Calculated properties

crystal  symmetry  case  method  remark  A$_{iso}$(¹¹⁵In) [MHz]  anisotropic ¹¹⁵In hyperfine interaction constant b (A∥ = a + 2b) [MHz]
bixbyite In$_{2}$O$_{3}$  Ia$\bar{3}$  Be on the In site, charge 0, spin 1/2, on the In site with 6 O at a mean 2.19 Å, about C1 symmetry, nucleus: In with 6 O at 2.11 to 2.25 Å, 2.25 Å from the atom with the most spin  r2SCAN on HSE06 geometries  a lower, rearranged state exists; the isotropic part lacks core polarization  -63.5  -2.43